{"formula": "MgAgCl₃", "sg": "P3̄1m, no. 162", "xc": "PET-MAD-S 1.6 (machine-learned potential)", "Hill-averaged shear modulus GH [GPa]": 6.05, "aggregate Young's modulus Y (VRH) [GPa]": 16.61, "C11 [GPa]": 63.46, "C12 [GPa]": 28.44, "C13 [GPa]": 8.19, "C33 [GPa]": 20.03}
{"formula": "Pt₄NiPd₃Si₄", "sg": "I4̄2m, no. 121", "xc": "PET-OMat-S (machine-learned potential)", "Hill-averaged shear modulus GH [GPa]": 43.96, "aggregate Young's modulus Y (VRH) [GPa]": 122.5, "max. Γ phonon freq. (computed cell) [cm⁻¹]": 449.2, "enthalpy of mixing ΔH_mix from the P4/nmm end members PtNiSi and PtPdSi [meV/atom]": 10.14, "Poisson's ratio from the Hill-averaged bulk and shear moduli": 0.393, "polycrystalline longitudinal sound velocity [km/s]": 4.510}
{"formula": "MgCdSeS", "sg": "Pc, no. 7", "xc": "PET-OMat-S+D3(BJ) (machine-learned potential)", "Hill-averaged shear modulus GH [GPa]": 15.03, "aggregate Young's modulus Y (VRH) [GPa]": 40.54, "max. Γ phonon freq. (computed cell) [cm⁻¹]": 343.8, "enthalpy of mixing ΔH_mix from the Pc end members MgCdSe₂ and MgCdS₂ [meV/atom]": 24.58, "Poisson's ratio from the Hill-averaged bulk and shear moduli": 0.348, "polycrystalline longitudinal sound velocity [km/s]": 3.913}
{"formula": "Li₂MgHgBi₂", "sg": "P4̄m2, no. 115", "xc": "SOGGA", "Hill-averaged shear modulus GH [GPa]": 14.77, "aggregate Young's modulus Y (VRH) [GPa]": 39.00, "C11 [GPa]": 60.39, "C12 [GPa]": 21.65, "C13 [GPa]": 27.37, "C33 [GPa]": 51.53}
{"formula": "Co₄SnSi₇", "sg": "P4̄3m, no. 215", "xc": "GFN1-xTB (tight binding)", "Hill-averaged shear modulus GH [GPa]": 47.22, "aggregate Young's modulus Y (VRH) [GPa]": 130.2, "max. Γ phonon freq. (computed cell) [cm⁻¹]": 413.9, "Poisson's ratio from the Hill-averaged bulk and shear moduli": 0.378, "polycrystalline longitudinal sound velocity [km/s]": 6.642, "isotropic aggregate VS [km/s]": 2.937}
{"formula": "Li₂BiAsO₆", "sg": "C2, no. 5", "xc": "PBEsol", "Hill-averaged shear modulus GH [GPa]": 34.63, "aggregate Young's modulus Y (VRH) [GPa]": 91.27, "max. Γ phonon freq. (computed cell) [cm⁻¹]": 645.7, "Poisson's ratio from the Hill-averaged bulk and shear moduli": 0.318, "polycrystalline longitudinal sound velocity [km/s]": 4.754, "isotropic aggregate VS [km/s]": 2.458}
{"formula": "Ba₂Ca₄HfO₈", "sg": "I4/mmm, no. 139", "xc": "revPBE0+SOC", "Hill-averaged shear modulus GH [GPa]": 46.44, "aggregate Young's modulus Y (VRH) [GPa]": 118.8, "max. Γ phonon freq. (computed cell) [cm⁻¹]": 597.4, "Poisson's ratio from the Hill-averaged bulk and shear moduli": 0.279, "polycrystalline longitudinal sound velocity [km/s]": 5.642, "isotropic aggregate VS [km/s]": 3.124}
{"formula": "Al2TeS2", "sg": "Cc", "xc": "PET-OMat-S (machine-learned potential)", "Hill-averaged shear modulus GH [GPa]": 19.51, "aggregate Young's modulus Y (VRH) [GPa]": 48.79, "max. Γ phonon freq. (computed cell) [cm⁻¹]": 398.7, "enthalpy of mixing ΔH_mix from the Cc end members Al₂Te₃ and Al₂S₃ [meV/atom]": 47.87, "Poisson's ratio from the Hill-averaged bulk and shear moduli": 0.251, "polycrystalline longitudinal sound velocity [km/s]": 4.251}
{"formula": "Sn₄SiGe₅", "sg": "R3m, no. 160", "xc": "PET-OMat-S (machine-learned potential)", "Hill-averaged shear modulus GH [GPa]": 29.46, "aggregate Young's modulus Y (VRH) [GPa]": 73.29, "C11 [GPa]": 91.59, "C12 [GPa]": 28.91, "C13 [GPa]": 22.11, "C33 [GPa]": 99.41}
{"formula": "KLi₂AsBr₆", "sg": "R3̄, no. 148", "xc": "PET-OMat-S (machine-learned potential)", "Hill-averaged shear modulus GH [GPa]": 6.41, "aggregate Young's modulus Y (VRH) [GPa]": 16.35, "C11 [GPa]": 29.46, "C12 [GPa]": 9.37, "C13 [GPa]": 5.24, "C33 [GPa]": 16.17}
{"formula": "CaCdO₂", "sg": "P3₁21, no. 152", "xc": "PBEsol", "Hill-averaged shear modulus GH [GPa]": 20.68, "aggregate Young's modulus Y (VRH) [GPa]": 57.76, "C11 [GPa]": 137.1, "C12 [GPa]": 98.87, "C13 [GPa]": 62.96}
{"formula": "NbV₃C₄", "sg": "Pm3̄m, no. 221", "xc": "GFN1-xTB (tight binding)", "Hill-averaged shear modulus GH [GPa]": 113.8, "aggregate Young's modulus Y (VRH) [GPa]": 294.2, "C11 [GPa]": 486.1, "C12 [GPa]": 110.2, "C44 [GPa]": 80.42, "Poisson's ratio from the Hill-averaged bulk and shear moduli": 0.292}
{"formula": "MgZn4O5", "sg": "I4/m", "xc": "SevenNet-l3i5 (machine-learned potential)", "Hill-averaged shear modulus GH [GPa]": 65.23, "aggregate Young's modulus Y (VRH) [GPa]": 173.0, "C11 [GPa]": 239.4, "C12 [GPa]": 123.0, "C13 [GPa]": 134.2, "C33 [GPa]": 229.7}
{"formula": "Mg₃Pt₂Au", "sg": "P4/mmm, no. 123", "xc": "PET-OMAD-S (machine-learned potential)", "Hill-averaged shear modulus GH [GPa]": 47.63, "aggregate Young's modulus Y (VRH) [GPa]": 125.0, "C11 [GPa]": 169.1, "C12 [GPa]": 73.58, "C13 [GPa]": 96.23, "C33 [GPa]": 131.6}
{"formula": "BNbO₄", "sg": "I4̄, no. 82", "xc": "PBEsol", "Hill-averaged shear modulus GH [GPa]": 34.88, "aggregate Young's modulus Y (VRH) [GPa]": 95.65, "C11 [GPa]": 175.8, "C12 [GPa]": 85.98, "C13 [GPa]": 108.3}
{"formula": "GaAl₄Sb₅", "sg": "I4̄m2, no. 119", "xc": "MACE-MPA-0 (machine-learned potential)", "Hill-averaged shear modulus GH [GPa]": 25.35, "aggregate Young's modulus Y (VRH) [GPa]": 65.56, "C11 [GPa]": 92.40, "C12 [GPa]": 24.80, "C13 [GPa]": 41.56, "C33 [GPa]": 74.81}
{"formula": "CsLiGeF₆", "sg": "P312, no. 149", "xc": "PBEsol", "Hill-averaged shear modulus GH [GPa]": 12.00, "aggregate Young's modulus Y (VRH) [GPa]": 31.27, "C11 [GPa]": 42.99, "C12 [GPa]": 18.06, "C13 [GPa]": 16.53}
{"formula": "LiVCoAl", "sg": "F4̄3m, no. 216", "xc": "vdW-DF-cx", "Hill-averaged shear modulus GH [GPa]": 93.20, "aggregate Young's modulus Y (VRH) [GPa]": 230.1, "C11 [GPa]": 246.0, "C12 [GPa]": 93.68, "C44 [GPa]": 106.7}
{"formula": "MgScSe₂", "sg": "P4/mmm, no. 123", "xc": "PET-OMat-S (machine-learned potential)", "Hill-averaged shear modulus GH [GPa]": 33.88, "aggregate Young's modulus Y (VRH) [GPa]": 87.46, "C11 [GPa]": 119.9, "C12 [GPa]": 60.62, "C13 [GPa]": 33.86, "C33 [GPa]": 131.2}
{"formula": "Sn5SSe4", "sg": "I4/mmm", "xc": "HSE06", "Hill-averaged shear modulus GH [GPa]": 30.86, "aggregate Young's modulus Y (VRH) [GPa]": 77.58, "C11 [GPa]": 92.89, "C12 [GPa]": 54.98, "C13 [GPa]": 12.15, "C33 [GPa]": 134.6}
{"formula": "LuMoO₄F", "sg": "P1̄, no. 2", "xc": "PET-MAD-S 1.6 (machine-learned potential)", "Hill-averaged shear modulus GH [GPa]": 21.18, "aggregate Young's modulus Y (VRH) [GPa]": 55.79, "Poisson's ratio from the Hill-averaged bulk and shear moduli": 0.317, "polycrystalline longitudinal sound velocity [km/s]": 3.856, "isotropic aggregate VS [km/s]": 1.995, "elastic Debye temperature θD [K]": 265.1}
{"formula": "In₄B₂As₃Sb₃", "sg": "P3m1, no. 156", "xc": "PET-MAD-S 1.6 (machine-learned potential)", "Hill-averaged shear modulus GH [GPa]": 18.48, "aggregate Young's modulus Y (VRH) [GPa]": 49.67, "C11 [GPa]": 63.06, "C12 [GPa]": 39.80, "C13 [GPa]": 41.21, "C33 [GPa]": 131.6}
{"formula": "HfGeTe", "sg": "P4/nmm, no. 129", "xc": "PBEsol", "Hill-averaged shear modulus GH [GPa]": 67.54, "aggregate Young's modulus Y (VRH) [GPa]": 167.0, "C11 [GPa]": 171.8, "C12 [GPa]": 75.61, "C13 [GPa]": 71.74, "C33 [GPa]": 169.4}
{"formula": "Mg₃O₂Se", "sg": "Cc, no. 9", "xc": "SevenNet-l3i5 (machine-learned potential)", "Hill-averaged shear modulus GH [GPa]": 24.86, "aggregate Young's modulus Y (VRH) [GPa]": 66.52, "max. Γ phonon freq. (computed cell) [cm⁻¹]": 477.1, "Poisson's ratio from the Hill-averaged bulk and shear moduli": 0.338, "polycrystalline longitudinal sound velocity [km/s]": 5.641, "isotropic aggregate VS [km/s]": 2.791}
{"formula": "AuInSn", "sg": "R-3m", "xc": "MACE-MPA-0 (machine-learned potential)", "Hill-averaged shear modulus GH [GPa]": 16.70, "aggregate Young's modulus Y (VRH) [GPa]": 45.83, "C11 [GPa]": 81.49, "C12 [GPa]": 48.40, "C13 [GPa]": 49.94, "C33 [GPa]": 77.53}
{"formula": "AgGa3As2S2", "sg": "P-4m2", "xc": "PET-MAD-S 1.6 (machine-learned potential)", "Hill-averaged shear modulus GH [GPa]": 27.30, "aggregate Young's modulus Y (VRH) [GPa]": 71.53, "C11 [GPa]": 112.1, "C12 [GPa]": 25.29, "C13 [GPa]": 49.58, "C33 [GPa]": 91.46}
{"formula": "α-MgH2", "sg": "P42/mnm", "case": "at 1.5 GPa", "xc": "r2SCAN", "Hill-averaged shear modulus GH [GPa]": 39.57, "aggregate Young's modulus Y (VRH) [GPa]": 97.13, "C11 [GPa]": 82.87, "C12 [GPa]": 45.68, "C13 [GPa]": 34.15}
{"formula": "HHgCl₃", "sg": "P1̄, no. 2", "xc": "rVV10", "Hill-averaged shear modulus GH [GPa]": 4.95, "aggregate Young's modulus Y (VRH) [GPa]": 13.08, "Poisson's ratio from the Hill-averaged bulk and shear moduli": 0.322}
{"formula": "B2Al4P5As", "sg": "P3m1", "xc": "SevenNet-0 (machine-learned potential)", "Hill-averaged shear modulus GH [GPa]": 34.19, "aggregate Young's modulus Y (VRH) [GPa]": 91.12, "C11 [GPa]": 131.2, "C12 [GPa]": 65.47, "C13 [GPa]": 60.40, "C33 [GPa]": 188.2}
{"formula": "GaAlBP₃", "sg": "P3m1, no. 156", "xc": "PET-MAD-S 1.6 (machine-learned potential)", "Hill-averaged shear modulus GH [GPa]": 65.46, "aggregate Young's modulus Y (VRH) [GPa]": 160.6, "C11 [GPa]": 179.6, "C12 [GPa]": 51.79, "C13 [GPa]": 45.23, "C33 [GPa]": 242.5}
{"formula": "LaTeF", "sg": "P6₃/mmc, no. 194", "xc": "PET-MAD-S 1.6 (machine-learned potential)", "Hill-averaged shear modulus GH [GPa]": 34.09, "aggregate Young's modulus Y (VRH) [GPa]": 87.88, "C11 [GPa]": 135.1, "C12 [GPa]": 64.51, "C13 [GPa]": 38.59, "C33 [GPa]": 91.55}
{"formula": "Ti₄Pt₄Sn₃Si", "sg": "Pmm2, no. 25", "xc": "PET-OMat-S (machine-learned potential)", "Hill-averaged shear modulus GH [GPa]": 61.12, "aggregate Young's modulus Y (VRH) [GPa]": 160.5, "Poisson's ratio from the Hill-averaged bulk and shear moduli": 0.313, "polycrystalline longitudinal sound velocity [km/s]": 4.817, "isotropic aggregate VS [km/s]": 2.512, "elastic Debye temperature θD [K]": 311.6}